Simulation summary

| Crystal | Symmetry | Method | Volume [Å³/atom] |
|---|---|---|---|
| MoPd3 | Pmmn, orthorhombic | DFT (r2SCAN) | 15 |
| BiScTeO6 | P-31c, trigonal | r2SCAN+rVV10 | 13 |